First-principles data

Calculations on an In atom (with a share of the trapped electrons; neighbours O at 2.10, 2.13, 2.15 and 2.20 Å; nearest metal Ga at 2.97 Å; 3.29 Å from the defect) at interstitial H (charge -1; as a hydroxyl; nearest metals Zn at 2.4 Å, Ga at 2.4 Å, Zn at 2.7 Å, In at 3.1 Å and In at 3.3 Å) in amorphous InGaZnO4 with HSE06 ΔSCF on r²SCAN geometries (remark: not checked against measurements; a learned potential made the glass; metals trap two of the electrons, and in HSE06 such forms are almost never as stable as charge +1; includes a lasting rearrangement of the glass; without the cell's charged background, about 0.2 eV higher per unit of positive charge) yield an In 3d core-level binding energy shift relative to the In average in the defect-free film of -0.31 eV.